Computed values

| Crystal | Space group | System | Functional | Remark | Quadrupole coupling eQVzz/h of ⁹¹Zr [MHz] | Net spin on the atom (in its Voronoi cell) [electrons] |
|---|---|---|---|---|---|---|
| monoclinic ZrO₂ | P2₁/c, no. 14 | chlorine–nitrogen complex (Cl_O–N_O), charge +1, spin 1/2, on the O site with 3 Zr at a mean 2.09 Å and the O site with 3 Zr at a mean 2.09 Å, about C1 symmetry, nucleus: Zr with 6 O at 2.06 to 2.30 Å and 1 N at 2.16 Å, 2.16 Å from the atom with the most spin | DD-PBE0 on HSE06 geometries | this charge is never the stable one | -23.6 | 0.007 |